Within r2SCAN, Be₃MgO₄ (Cm) is found to have a shear modulus (Hill average) of 90.82 GPa, a Young's modulus (Hill average) of 234.2 GPa, a highest zone-centre vibration of the computed cell of 879.8 cm⁻¹, an energy of mixing from BeO and MgO in the P63mc structure of 138.1 meV/atom, a Poisson's ratio (Hill average) of 0.289 and a longitudinal speed of sound in a polycrystal of 10.17 km/s. AlBaNaH₆ (F-43m) was studied in rSCAN, where its mean electron effective mass equals 0.41 m_e. W₃MoO₁₂ (Pm) (+0.8% (001) biaxial strain) was studied in PBEsol, where its lowest optical phonon at the zone centre (negative if imaginary) equals -164.3 cm⁻¹. Within r2SCAN, Hg₂CdMgS₄ (P3m1) is found to have a density of 5.522 g/cm³, a mean distance to the nearest neighbour of 2.519 Å, a lattice constant a of 4.145 Å, a lattice constant c of 13.46 Å and a mean distance from the S site to its 4 nearest neighbours of 2.535 Å. Within rVV10, MoWSSe₃ (P3m1) is found to have a lowest optical phonon at the zone centre (negative if imaginary) of 23.85 cm⁻¹. Mg6SO3Se2 (P1) (+2% biaxial strain in the (100) plane) was studied in PBEsol, where its calculated smallest direct gap equals 1.543 eV. Within DSH, AlSiTe₃ (C2/m) is found to have a calculated smallest direct gap of 1.889 eV. Within r2SCAN, Al₂GaIn₂Sb₅ (I-4m2) is found to have a hole mass (harmonic mean over directions) of 0.109 m_e. Within PBEsol, Hf3ZrC4 (I4/mmm) is found to have a phonon-limited resistivity at 300 K of 15 μΩ cm. Cs₂POF₅ (I4mm) was studied in r2SCAN, where its calculated smallest direct gap equals 5.399 eV. Al₃GaAs₂PSb (Pm) was studied in PBEsol, where its formation energy equals -0.3 eV/atom. Within HSE06, V₃Ta (Fm-3m) is found to have a calculated band gap of 0.0 eV. Within BLYP, LuLaNSeF (C2/m) (remark: doubtful: it includes the strain energy of another functional's geometry) is found to have an energy of mixing from La2NSeF and Lu2NSeF in the C2/m structure of 42.56 meV/atom. Within LDA, Sn₂Rh (Fm-3m) is found to have a bulk modulus of 124 GPa. AsNS₂F₆ (C2/m) was studied in HISS, where its calculated smallest direct gap equals 3.637 eV. Within optB86b-vdW, TiScO (P4/nmm) is found to have a formation energy of -2.1 eV/atom. Co₆TiZr₂Sc₃ (Cmmm) (+2.4% (001) biaxial strain) was studied in r2SCAN (remark: doubtful), where its lowest optical phonon at the zone centre (negative if imaginary) equals 107.8 cm⁻¹. Within TASK, CsAuO2 (C2/m) is found to have a hole mass (harmonic mean over directions) of 1.403 m_e and a median energy of the optical transitions of 7.395 eV. Within r2SCAN, Sr3NbSn2O9 (P-3m1) is found to have a density of states within about 0.4 eV of the Fermi level of 0.438 states/eV per atom. Within HSE06, AuZnBa₄ (P4/mmm) is found to have a density of states within about 0.4 eV of the Fermi level of 1.168 states/eV per atom and a highest zone-centre vibration of the computed cell of 97.73 cm⁻¹. Within GFN1-xTB (tight binding), Ga₂InP₂As (I-4m2) (at 2 gigapascals) is found to have a lowest optical phonon at the zone centre (negative if imaginary) of 58.60 cm⁻¹. Within r2SCAN, TiGeO4 (Cmmm) (at 10 GPa) (remark: without LO-TO splitting) is found to have a highest zone-center phonon frequency of 874 cm-1. Within r²SCAN+D3(BJ), KBC (P6₃/mmc) is found to have a volume of 11 Å³/atom. Cd₃Se₂Te (Imm2) was studied in r2SCAN, where its formation energy equals -0.7 eV/atom. AgCrTe₄ (P2/m) was studied in PBEsol (remark: not the ground state), where its net magnetic moment equals 0.4 μB/atom. In the lab, unstrained InSb (cubic, F-43m) shows a thermal conductivity of 0.17 W/(cm K) (300 K). Within r2SCAN, InSb (under uniaxial strain of +2% in the [110] direction) is found to have a lowest optical phonon at the zone centre (negative if imaginary) of 170.2 cm⁻¹, a mean lattice thermal conductivity at 300 K of 15.55 W/(m K) and a mean lattice thermal conductivity at 300 K with a single isotope of each element of 15.66 W/(m K). NbTiLa₂Ge₂ (P-4m2) (+1% (001) biaxial strain) was studied in HISS, where its calculated band gap equals 0.0 eV. GaSr₃O (Pm-3m) was studied in TM, where its formation energy equals -1.3 eV/atom. Within MS-B86bl, AuNa₃Se₂ (R-3c) is found to have a volume of 27 Å³/atom. Within GW (G₀W₀@HSE06), CuAgNa₂Te₂ (P-6m2) is found to have a calculated band gap of 1.4 eV. Within HSEsol, AlHg₃La (I4mm) (-1% (001) biaxial strain) is found to have a density of states within about 0.2 eV of the Fermi level of 0.339 states/eV per atom. Pd₂YGe₂ (I4/mmm) (under uniaxial strain of +0.5% in the [100] direction) was studied in PBEsol, where its lowest optical phonon at the zone centre (negative if imaginary) equals 76.90 cm⁻¹.